{"compound": "non-crystalline In–Ga–Zn oxide with [In]:[Ga]:[Zn] = 10:1:1", "system": "O atom (bonded to 3 In and 1 Ga; 2.95 Å from the defect) at an O vacancy holding one H (charge +1; as H on metal; the missing O was bonded to 3 In and 1 Ga; nearest metals Ga at 1.8 Å, In at 2.2 Å, In at 2.5 Å, In at 2.8 Å and In at 3.6 Å)", "method": "r2SCAN", "remark": "not checked against measurements; a learned potential made the glass; the structure isn't a minimum in HSE06; without the cell's charged background, about 0.2 eV higher per unit of positive charge; with the core hole its sign may differ", "initial-state O 1s binding-energy shift (relative to its element's mean in the defect-free film) [eV]": 0.10, "initial-state O 1s binding-energy shift (relative to the same atom without the defect) [eV]": 0.01}
{"compound": "pristine (010) facet of Pnma NiSi (smallest lattice constant b)", "system": "F atom (in F4Ta; bonded to Ta; one of 3 alike) of reacted TaF5 (split into F4Ta (on Si) and F (on Si)), adsorbed at an areal density of 0.89/nm²", "method": "RPBE ΔSCF on r²SCAN+rVV10 geometries", "remark": "not checked against measurements; the thin slab distorts; the surface is metastable, as it has a lower form; other products may be lower", "core-level F 1s binding-energy shift (relative to F bonded to Ta in gaseous TaF5, a mean over 5 such atoms, after adding the adsorbate-free surface's work function) [eV]": -3.25}
{"compound": "process S(O)₂(OH)(OOH) + SiH(GeH₃)₃ → H₂SO₄ + Si(OH)(GeH₃)₃ in the aqueous phase", "system": "undissociated species, c = 1 mol/L, pure H2O as implicit solvent only", "method": "DLPNO-CCSD(T)/CBS//B3LYP-D4 plus ωB97M-V/SMD solvation", "remark": "checked against only a few measurements", "Gibbs energy of reaction at 25 °C [kJ/mol]": -427.7}
{"compound": "(101) surface of α-cristobalite SiO₂ with a single-silanol density of 4.9 nm⁻²", "system": "etch step (*O)2SiCl2 + Cl2(g) → (*O)SiCl3 + *OCl (Cl2 breaking the Si-O back bond; once the site has reacted with 1 HCl), simulation box with 1.63 nm² in-plane area", "method": "transition-state theory on rev-vdW-DF2//r²SCAN+rVV10", "remark": "r2SCAN+rVV10 missed its lab check on barriers; a lower path may exist", "log10 of the rate of crossing the barrier in s⁻¹ (from the gas at 1 Torr, per free site, 25 °C)": -37.3, "log10 of the rate of crossing the barrier in s⁻¹ (from the gas at 1 Torr, per free site, 250 °C)": -20.5, "log10 of the rate of crossing the barrier in s⁻¹ (from the gas at 1 Torr, per free site, 600 °C)": -11.5, "log10 of the rate constant of crossing the barrier in s⁻¹ (from the adsorbed state, 25 °C)": -32.7, "log10 of the rate constant of crossing the barrier in s⁻¹ (from the adsorbed state, 250 °C)": -13.7, "log10 of the rate constant of crossing the barrier in s⁻¹ (from the adsorbed state, 600 °C)": -3.7}
{"compound": "Au-Al compound AuAl₂", "space_group": "Fm3̄m", "system": "unsupported (111) film with a thickness of 3.12 nm, made, 27-atomic-layer slab, Al-terminated on both sides, unrelaxed spacing of 0.87 Å to the subsurface Au layer", "method": "PBEsol on rescaled r²SCAN geometries", "density of states at the Fermi level [states/(eV atom)]": 0.544}
{"compound": "cleavage of the Si–Cl bond in the SiH(SiH₃)₂–Cl cluster model of halogen-etched silicon by HF₂⁻ in aqueous solution", "system": "associative pathway, 3 additional explicit waters, etchant concentration 1 mol/L", "method": "r²SCAN-D4/SMD//B3LYP-D4", "remark": "this method missed its lab check; the change with temperature is unreliable; rough, as its top isn't a saddle", "log10 of the Eyring rate per bond in s⁻¹ (80 °C, 1 mol/L of etchant)": 7.5}
{"compound": "m-ZrO₂", "system": "Ge–Ti complex (Ge_Zr–Ti_Zr), charge +1, spin 1/2, about C1 symmetry, nucleus: Zr with 7 O at 2.02 to 2.32 Å, 2.23 Å from the atom with the most spin", "method": "DD-PBE0 on HSE06 geometries", "remark": "a lower, rearranged state exists; the isotropic part is numerically unsure by about 3 MHz; the isotropic part lacks core polarization", "isotropic ⁹¹Zr hyperfine coupling a [MHz]": 6.62}
{"compound": "clean amorphous InGaZnO₄ surface", "system": "F atom (in a molecule with no bond to the surface; bonded to C; one of 8 alike) of intact adsorbed octafluorocyclobutane, adsorbed at an areal density of 0.86/nm²", "method": "r²SCAN on r²SCAN+rVV10 geometries", "remark": "one small patch, and a learned potential made the glass", "Bader charge of F (ground state) [e]": -0.65, "Bader charge of F (with the core hole, counting its charge) [e]": 0.07, "adsorbate's gain of Bader electrons with the core hole (which overstates the charge transfer)": 0.07, "range of the initial-state F 1s shifts over the like atoms (highest less lowest) [eV]": 0.38}
{"compound": "initially bare Al(111), then modified (added H: 14.5 per nm²)", "system": "recoil ejection of AlH from the surface, kick along the outward normal to the group AlH as a whole, which has 3 Al-H bonds to the surface and whose Al lies 1.58 Å below the highest atom, 0.83 nm² cell at 0 K", "method": "r2SCAN", "remark": "this method missed its lab check on differences between elements' cohesive energies", "frozen-atom removal energy (to take neutral AlH far away with every atom frozen) [eV]": 4.91}
{"compound": "amorphous In-Ga-Zn oxide (In:Ga:Zn = 5:1:6)", "system": "In atom (bonded to 6 O; to 5 O without the defect; 3.78 Å from the defect) at an O vacancy with one H 2.5 Å away (charge -1; as H on metal; the missing O was bonded to 3 In; the metals nearest to the vacant site are In at 1.9 Å, In at 2.2 Å, In at 2.4 Å, In at 2.5 Å and Ga at 3.6 Å)", "method": "r2SCAN", "remark": "not checked against measurements; a learned potential made the glass; it may ionize in a larger cell; metals trap two of the electrons, and in HSE06 such forms are almost never as stable as charge +1; includes a lasting rearrangement of the glass; without the cell's charged background, about 0.2 eV higher per unit of positive charge; with the core hole its sign may differ", "initial-state In 1s binding-energy shift (relative to its element's mean in the defect-free film) [eV]": -0.50, "initial-state In 1s binding-energy shift (relative to the same atom without the defect) [eV]": -0.60}
{"compound": "GaAl7N8", "space_group": "Cm", "system": "interstitial Pt, an ordered alloy", "method": "r2SCAN", "distance from the Pt atom to its nearest neighbour, N (charge -2) [Å]": 2.02}
{"compound": "amorphous In-Ga-Zn oxide (In:Ga:Zn = 4:1:1)", "system": "In atom (with a share of the trapped electrons; neighbours O at 2.18, 2.19, 2.23 and 2.56 Å; nearest metal In at 2.95 Å; 1.73 Å from the defect) at an O vacancy with one H 3.5 Å away (charge -1; as H on metal; the missing O was bonded to 2 In and 1 Ga; the metals nearest to the vacant site are In at 1.7 Å, In at 1.8 Å, In at 2.1 Å, In at 3.0 Å and In at 3.6 Å)", "method": "r2SCAN", "remark": "not checked against measurements; a learned potential made the glass; it may ionize in a larger cell; metals trap two of the electrons, and in HSE06 such forms are almost never as stable as charge +1; without the cell's charged background, about 0.2 eV higher per unit of positive charge; with the core hole its sign may differ", "initial-state In 1s binding-energy shift (relative to its element's mean in the defect-free film) [eV]": 0.45, "initial-state In 1s binding-energy shift (relative to the same atom without the defect) [eV]": 0.20}
{"compound": "the reaction Co(acac)3* → Co(acac)2* + acac* on Si-terminated CoSi2(111) precovered with 16.1 Si per nm²", "system": "1.49 nm² cell, acac: acetylacetonate", "method": "harmonic transition-state theory on RPBE//rev-vdW-DF2", "remark": "the barrier may be far too high, as the path may not begin at the reactant's lowest pose; DFT didn't follow the whole path; may be too fast, as any rise to the separated fragments isn't counted; the reactant is unbound in this method, so this means little", "log10 of the forward rate constant in s⁻¹ (200 °C)": 7.4, "log10 of the forward rate constant in s⁻¹ (300 °C)": 8.9, "log10 of the forward rate constant in s⁻¹ (400 °C)": 10.0}
{"compound": "SiFI₃(a) → SiFI₂(a) + I(a) on the Si-terminated (110) face of Mo₅Si₃", "method": "rev-vdW-DF2", "remark": "this method missed its lab check", "activation barrier from the adsorbed reactant [eV]": 0.16, "energy of the transition state relative to the gas-phase reactant [eV]": -0.64}
{"compound": "Si", "space_group": "P6₃/mmc", "system": "hexagonal-diamond structure, in shear on (10-10) along [-12-10], other stresses relaxed", "method": "RPBE", "true shear stress (at 21% shear strain) [GPa]": 9.40, "true shear stress (at 24.5% shear strain) [GPa]": 9.50, "true shear stress (at 28% shear strain) [GPa]": 9.19}
{"compound": "amorphous In-Ga-Zn oxide (In:Ga:Zn = 3:1:1)", "system": "O atom (of a hydroxyl; neighbours Ga at 1.96 Å (which has 6 O), In at 2.14 Å (5 O); H at 0.981 Å; 0.98 Å from the defect) at an O vacancy holding two H (charge +2; as one H on metal and a hydroxyl; the missing O was bonded to 2 In and 1 Ga; nearest metals Ga at 1.7 Å, In at 2.3 Å, In at 2.9 Å, In at 3.3 Å and Zn at 3.4 Å)", "method": "r2SCAN", "remark": "not checked against measurements; a learned potential made the glass; includes a lasting rearrangement of the glass; without the cell's charged background, about 0.2 eV higher per unit of positive charge; with the core hole its sign may differ", "initial-state O 1s binding-energy shift (relative to its element's mean in the defect-free film) [eV]": 0.89, "initial-state O 1s binding-energy shift (relative to the same atom without the defect) [eV]": 1.04}
{"compound": "4H-SiC", "system": "pair made of As replacing Si and vanadium replacing Si, 4H polytype, charge 0, spin 1, on the hexagonal site of Si and the quasi-cubic site of Si, about Cs symmetry, nucleus: Si with 4 C at 1.85 to 1.90 Å, 3.02 Å from the atom with the most spin, mean of 2 alike", "method": "HSE06", "net spin on the atom (in its Voronoi cell) [electrons]": 0.008, "net s spin on the atom (in its PAW sphere) [electrons]": 0.004, "net p spin on the atom (in its PAW sphere) [electrons]": 0.004}
{"compound": "B-Nb2O5", "space_group": "C2/c", "system": "B on Nb's site", "method": "r2SCAN", "remark": "this charge state isn't settled", "Bader charge of the B atom (defect charge +4) [e]": 2.44}
{"compound": "SiFI₂ adsorbed on the (110) facet of tetragonal-phase MoSi₂ terminated by molybdenum and silicon", "method": "rev-vdW-DF2", "net Bader charge on the adsorbate [e]": -0.47, "work function change on adsorption (one adsorbate per 1.25 nm²) [eV]": 0.40, "highest harmonic wavenumber of the adsorbate [cm-1]": 807}
{"compound": "anatase TiO₂", "system": "vanadium replacing Ti, total spin moment of 0 μB in the +1 charge state and 1 μB in the 0 charge state", "method": "DD-r²SCAN", "mass-weighted displacement ΔQ between the charge states (+1/0) [amu^½ Å]": 1.95, "largest displacement of an atom between the charge states (+1/0) [Å]": 0.15}
{"compound": "In-Zn-O in the amorphous phase (In:Zn at. ratio 2:1)", "system": "O atom (of a hydroxyl; neighbours In at 2.22 Å (which has 6 O), In at 2.25 Å (6 O), In at 2.37 Å (6 O); H at 0.983 Å; 0.98 Å from the defect) at interstitial H (charge +1; as a hydroxyl; nearest metals In at 2.7 Å, In at 2.8 Å, Zn at 2.8 Å, In at 2.9 Å and In at 3.1 Å)", "method": "HSE06 ΔSCF on r²SCAN geometries", "remark": "a learned potential made the glass; without the cell's charged background, about 0.2 eV higher per unit of positive charge", "core-level O 1s binding-energy shift (relative to its element's mean in the defect-free film) [eV]": 1.45}
{"compound": "bixbyite In2O3", "space_group": "Ia-3", "system": "Mo on In's site next to interstitial O, in its lowest form at each charge", "method": "r2SCAN", "remark": "not checked against measurements", "relaxation volume (charge 0) [Å³]": 1.8}
{"compound": "Al(CH₃)₃ adsorbed on aluminum-terminated RuAl(100) with a precoverage of 2.5 ethylcyclopentadienyl per nm²", "system": "slab area 1.61 × 10⁻¹⁴ cm² per cell", "method": "RPBE//rev-vdW-DF2", "remark": "the same calculation in rev-vdW-DF2 missed its lab check on clean surfaces", "adsorption energy (negative if bound) [eV]": 0.31}
{"compound": "monoclinic HfO₂", "space_group": "P2₁/c", "system": "Ba–W complex (Ba_Hf–W_Hf), global-minimum configuration found for each charge state", "method": "HSE06", "remark": "the supercell may bias an open shell's anisotropy; it may have changed its form; not checked against measurements", "change in formation energy at -2% biaxial strain in the (001) plane (charge -2, Fermi level at the valence band top) [meV]": 664}
{"compound": "bixbyite Y₂O₃", "system": "Ag diffusing interstitially, path: the lowest for long-range travel, charge +1", "method": "r2SCAN", "remark": "a rival form or path lies close; not checked against measurements", "migration barrier at a hydrostatic volume change of -1.5% [eV]": 0.540, "migration barrier at a hydrostatic volume change of +1.5% [eV]": 0.495, "migration barrier at -2% biaxial strain in the (001) plane in the most favourable orientation [eV]": 0.443, "migration barrier at +2% biaxial strain in the (001) plane in the most favourable orientation [eV]": 0.367, "migration barrier at -1% strain under uniaxial stress along [110] in the most favourable orientation [eV]": 0.475, "migration barrier at +1% strain under uniaxial stress along [110] in the most favourable orientation [eV]": 0.460}
{"compound": "H-covered GaN(000-1)", "system": "reaction GeH4(g) + H* → GeH3* + H2(g) (exchange with a surface group; the molecule's Ge atom gives one of its own H atoms to the leaving group, and takes the surface's) at a surface N atom, H on three top atoms in four, 1.05 nm² cell", "method": "transition-state theory on r²SCAN+rVV10", "remark": "not checked against measurements; a lower path may exist", "log10 of the rate of crossing the barrier in s⁻¹ (from the gas at 1 Torr, per free site, 700 °C)": -5.5, "log10 of the rate of crossing the barrier in s⁻¹ (from the gas at 1 Torr, per free site, 900 °C)": -3.2, "log10 of the rate of crossing the barrier in s⁻¹ (from the gas at 1 Torr, per free site, 1100 °C)": -1.5, "log10 of the rate constant of crossing the barrier in s⁻¹ (from an intermediate, 700 °C)": -0.6, "log10 of the rate constant of crossing the barrier in s⁻¹ (from an intermediate, 900 °C)": 2.0, "log10 of the rate constant of crossing the barrier in s⁻¹ (from an intermediate, 1100 °C)": 3.8}
{"compound": "gas-phase ligand-exchange reaction AlH(CH₃)Cl + AlH₃ → AlH₂Cl + AlH₂(CH₃)", "method": "ωB97X-D3(BJ)", "Al-H distance (new bond in the first product) [Å]": 1.57, "Al-H Mayer bond order (new bond in the first product)": 0.95, "Hirshfeld charge on the Al in the first product [e]": 0.52, "Al-C distance (new bond in the second product) [Å]": 1.95, "Al-C Mayer bond order (new bond in the second product)": 1.07, "Hirshfeld charge on the Al in the second product [e]": 0.52}
{"compound": "SiH₃Cl on Si-precovered (8.9 nm⁻²), Si-terminated Mo₃Si(110)", "system": "slab area 1.35 × 10⁻¹⁴ cm² per cell", "method": "r²SCAN+rVV10//rev-vdW-DF2", "remark": "the same calculation in rev-vdW-DF2 missed its lab check on clean surfaces", "adsorption energy (negative if bound) [eV]": -0.39}
{"compound": "HCl* → Cl* + H* on Cl-precovered Mo(110) (8.0 Cl atoms/nm²)", "system": "slab area 1.12 × 10⁻¹⁴ cm² per cell", "method": "harmonic transition-state theory on r²SCAN+rVV10//rev-vdW-DF2", "remark": "the same calculation in rev-vdW-DF2 missed its lab check on clean surfaces' barriers; an adsorbed state may be short-lived; the layer rearranges into a higher form than its reference, and a lower one may exist; the saddle is mainly another motion than the bond's breaking", "log10 of the forward rate constant in s⁻¹ (200 °C)": 6.5, "log10 of the forward rate constant in s⁻¹ (300 °C)": 7.4, "log10 of the forward rate constant in s⁻¹ (400 °C)": 8.0}
{"compound": "N dangling bond + H, backed by two Si, near the interface of Si₃N₄ on polar GaN faces", "system": "1.8 Å from the N-face GaN (0001̄) interface (interface 2) into the amorphous Si₃N₄", "method": "HSE06", "remark": "one site in one model; a lower structure may be missing; a form with H as a separate proton is probably lower; not checked against measurements", "binding energy (positive if bound) relative to interstitial H 1.8 Å into the amorphous Si3N4 (Fermi level at the VBM of GaN) [eV]": -1.06}
{"compound": "Hf₀.₅Zr₀.₅O₂ with the monoclinic P21/c structure and dual cation substitution by Ba (3.12%) and Ta (6.25%)", "system": "cell and ions relaxed to zero stress, single Zr₁₅Hf₁₄Ta₂BaO₆₄ SQS cell", "method": "r2SCAN", "remark": "not checked against measurements", "mean optical permittivity": 4.77}
{"compound": "(100) LiF surface", "system": "ligand transfer F* + HCOOH → HCOO* + HF, which hands HCOO to a top Li atom (originally bonded to 5 F), periodic surface cell, 1.18 nm² in area", "method": "ωB97M-V//r²SCAN+rVV10", "remark": "r2SCAN+rVV10 missed its lab check on barriers; a lower path may exist; no saddle was found; the ligand ends on another atom", "activation barrier (from the adsorbed state) [eV]": 1.16}